Computed values

crystal	space group	system	method	result
monoclinic Y2Rh2Zn	C2/c	(100) slab, 14.3 Å film	r²SCAN	density of states within about 0.2 eV of the Fermi level 0.536 states/eV per atom
orthorhombic Ni4Al	Imma	-	GGA-PBEsol	lattice constant a 3.793 Å; lattice constant b 4.855 Å; lattice constant c 11.86 Å; density 7.960 g/cm³; mean distance to the nearest neighbour 2.349 Å; shortest distance between two atoms 2.275 Å